First-principles data

At the HSE06+D3 level, skippenite (Bi2Se2Te) (R-3m) shows a strong-absorption onset (α = 10 μm⁻¹) of 1.805 eV, a R at 589 nm of 53.43 %, a refractive index at 589 nm of 5.937, a 589 nm extinction coefficient of 1.694, a refractive index at 193 nm of 0.902 and a 193 nm extinction coefficient of 1.606.
According to HSE06, Ag2S3SeSnSr (P2, #3) has a strong-absorption onset (α = 10 μm⁻¹) of 2.864 eV, a R at 589 nm of 21.82 %, a refractive index at 589 nm of 2.753, a 589 nm extinction coefficient of 0.023, a refractive index at 193 nm of 2.329 and a 193 nm extinction coefficient of 1.690.
According to HSE06, Ca3Po4Sr (Pm-3m, #221) (+0.5% biaxial strain in the (110) plane) has a strong-absorption onset (α = 10 μm⁻¹) of 3.177 eV, a R at 589 nm of 22.54 %, a refractive index at 589 nm of 2.808, a 589 nm extinction coefficient of 0.005, a refractive index at 193 nm of 1.947 and a 193 nm extinction coefficient of 2.227.
According to DD-r2SCANH, sodium aluminum tungstate (P-3m1, #164) has a strong-absorption onset (α = 10 μm⁻¹) of 8.127 eV, a R at 589 nm of 7.431 %, a refractive index at 589 nm of 1.750, a 589 nm extinction coefficient of 0.000, a refractive index at 193 nm of 2.003 and a 193 nm extinction coefficient of 0.000. Measurements on NaAlW2O8 (orthorhombic) find a refractive index of 1.658 (at 589 nm, least principal value).
According to r2SCAN+D3(BJ), CO2 (P42/mnm) (at 8 GPa) has a strong-absorption onset (α = 10 μm⁻¹) of 8.031 eV, a R at 589 nm of 6.791 %, a refractive index at 589 nm of 1.705, a 589 nm extinction coefficient of 0.000, a refractive index at 193 nm of 1.991 and a 193 nm extinction coefficient of 0.000. Experimentally, CO2 (cubic) at ambient pressure has a refractive index of 1.4 (at 589 nm, solid CO2).
According to r2SCAN, BrF2Na (R-3m, #166) (-3.6% biaxial strain in the (0001) plane) has a strong-absorption onset (α = 10 μm⁻¹) of 5.372 eV, a R at 589 nm of 6.768 %, a refractive index at 589 nm of 1.703 and a 589 nm extinction coefficient of 0.001.
At the r2SCAN level, silver indium telluride (Pna2_1, #33) shows a strong-absorption onset (α = 10 μm⁻¹) of 1.878 eV, a R at 589 nm of 32.83 %, a refractive index at 589 nm of 3.435, a 589 nm extinction coefficient of 0.887, a refractive index at 193 nm of 1.317 and a 193 nm extinction coefficient of 2.024. When AgInTe2 (chalcopyrite, I-42d) is measured, the refractive index is 3.4.
At the HSEsol level, Ga5H9 (I4mm, #107) shows a strong-absorption onset (α = 10 μm⁻¹) of 3.792 eV, a R at 589 nm of 12.81 %, a refractive index at 589 nm of 2.115, a 589 nm extinction coefficient of 0.000, a refractive index at 193 nm of 1.946 and a 193 nm extinction coefficient of 1.399.
At the HSE06 level, Cd3O8Si2Sn (C2/m, #12) (on the lattice of Mg3SnSi2O8) shows a strong-absorption onset (α = 10 μm⁻¹) of 2.862 eV, a R at 589 nm of 11.47 %, a refractive index at 589 nm of 2.024, a 589 nm extinction coefficient of 0.000, a refractive index at 193 nm of 1.897 and a 193 nm extinction coefficient of 0.424.
At the RS-DDH level, wurtzite-derived Mg2N3P (+0.75% uniaxial strain along [001]) shows a strong-absorption onset (α = 10 μm⁻¹) of 7.010 eV, a R at 589 nm of 9.872 %, a refractive index at 589 nm of 1.916, a 589 nm extinction coefficient of 0.000, a refractive index at 193 nm of 2.328 and a 193 nm extinction coefficient of 0.002.
According to SCAN, CaGe2O5 (P-1, #2) has a strong-absorption onset (α = 10 μm⁻¹) of 4.975 eV, a R at 589 nm of 9.867 %, a refractive index at 589 nm of 1.916, a 589 nm extinction coefficient of 0.000, a refractive index at 193 nm of 2.179 and a 193 nm extinction coefficient of 0.378.
At the r2SCAN level, Y2SiO5 (Pnma) shows a strong-absorption onset (α = 10 μm⁻¹) of 5.911 eV, a R at 589 nm of 7.966 %, a refractive index at 589 nm of 1.786, a 589 nm extinction coefficient of 0.000, a refractive index at 193 nm of 2.307 and a 193 nm extinction coefficient of 0.242. When Y2SiO5 (phase not stated) is measured, the refractive index is 1.8 (single crystal, at 420 nm).